RPBE run on Si-for-Sc substitution at the CSL interface of Al3Sc(111) and WC-type TaN(0001) (N-terminated), solute coverage 1 atom per 0.87 nm², 1:4 coincidence cell, 0° rotation, TaN strained -1.6% and -1.6% (remark: the same calculation in r2SCAN missed its lab check; an idealized interface, with no sites tried inside the TaN; the conductor would break within itself first; the fracture surfaces are metastable) finished: Rice-Wang change in work of separation per solute atom, solute on the Al3Sc fracture surface (negative if embrittling) = -0.12 eV
scalar-relativistic PBE0 run on isolated Si⁰–Ru⁰ atom pair, lowest unrestricted SCF solution located (remark: unlike r2SCAN's) finished: difference between the numbers of majority- and minority-spin electrons at 0.5 Å = 0.00
r2SCAN + harmonic transition-state theory run on regular network O atom close to the interface of amorphous Al2O3 on amorphous InGaZn4O7, 0.2 Å into the amorphous Al2O3 from interface 1, total charge +1, reaction: O-H → H on another O, sought towards the channel's middle (remark: one path at one site in one model; the reactants have a lower arrangement; only H's modes are counted; no tunnelling; not checked against measurements) finished: forward-rate isotope ratio, H over D, at T = 125 °C = 3.8, forward-rate isotope ratio, H over D, at T = 400 °C = 2.4
PBEsol (partly with r2SCAN force constants) + T-matrix and Boltzmann transport run on corundum (alumina), substitutional Er on the Al site (Er_Al), direction-averaged, at a neutral defect density of 1e20 cm^-3 (remark: the same calculation in r2SCAN missed its lab check; may not be converged in the phonon mesh) finished: lattice thermal conductivity κ_L at 200 K = 36.9 W/m·K, lattice thermal conductivity κ_L at 400 K = 18.8 W/m·K, lattice thermal conductivity κ_L at 600 K = 13.1 W/m·K